Calculated properties

rev-vdW-DF2//r²SCAN+rVV10 gives the reaction RuCpEt(CO)2 → Ru(C5H5)(CO)2* + Et* (RuCpEt(CO)2 = dicarbonyl(cyclopentadienyl)(ethyl)ruthenium) at a full inhibitor layer of acetylacetone (enol) (bound by Hacac → C5H7O2* + ½ H2; 3.4 per nm²) on bare TiN(100) (1.78 nm² cell) (remark: not checked against measurements; from a constrained structure, not a true saddle) a transition-state energy referenced to the reactants at infinite separation of 4.73 eV and a ΔE‡ shift of the TS level by the inhibitor (inhibited − uninhibited, best site on each) of 4.78 eV.
ωB97M-V//r²SCAN+rVV10 gives the reaction C8H11O2Si* + H2O → C8H12O3Si + H* at a full inhibitor layer of trimethoxy(phenyl)silane (bound by SiPh(OMe)3 + H* → SiC8H11O2* + CH4O; 2.5 per nm²) on a-HfO2 with a surface OH coverage of 6.7 per nm² (1.19 nm² cell) (remark: r2SCAN+rVV10 missed its lab check on layers' densities and losses; a higher saddle may lie on the way; one patch of a glass that a learned potential made) a ΔE‡ (from the adsorbed state) of 1.80 eV and a transition-state energy referenced to the reactants at infinite separation of 0.99 eV.
optB88-vdW//r²SCAN+rVV10 gives the reaction O-H* + HfCl4 → O-HfCl3* + HCl at a full inhibitor layer of benzoic acid (bound by PhCOOH + OH* → C7H5O2* + H2O; 3.4 per nm²) on a-SiO2 with a surface OH coverage of 4.1 per nm² (1.45 nm² cell) (remark: not checked against measurements; one patch of a glass that a learned potential made; the slab has a lower form) a transition-state energy referenced to the reactants at infinite separation of 0.80 eV, a ΔE‡ (from the adsorbed state) of 1.84 eV, a ΔE‡ shift of the TS level by the inhibitor (inhibited − uninhibited, best site on each) of 1.49 eV, a reaction energy from the separated reactants to the adsorbed products of 0.73 eV and a reaction energy from the separated reactants to the separated products of 0.33 eV.
optB88-vdW//r²SCAN+rVV10 predicts that the reaction [C2H3O2]* + MoO2(acac)2 → acac* + [C2H3O2]MoO2(acac)* (MoO2(acac)2 = bis(acetylacetonato)dioxomolybdenum) at a full inhibitor layer of acetic acid (bound by AcOH → C2H3O2* + ½ H2; 7.4 per nm²) on bare W(110) surface (1.48 nm² cell) (remark: not checked against measurements; a surface atom is drawn up, over an unknown barrier; from a constrained structure, not a true saddle) has a transition-state energy referenced to the reactants at infinite separation of 5.84 eV and a ΔE‡ (from the adsorbed state) of 6.85 eV.
r²SCAN+rVV10 predicts that the reaction CCTBA → Co2(CO)5(C6H10)* + CO* (CCTBA = dicobalt hexacarbonyl tert-butylacetylene) at a full inhibitor layer of aniline (bound by aniline → C6H6N* + ½ H2; 5.4 per nm²), less one molecule per cell, on bare Cu(111) (1.48 nm² cell) (remark: not checked against measurements; a product has no bond to the surface, and might desorb; a surface atom is drawn up, over an unknown barrier) has a reaction energy from the separated reactants to the adsorbed products of 1.22 eV.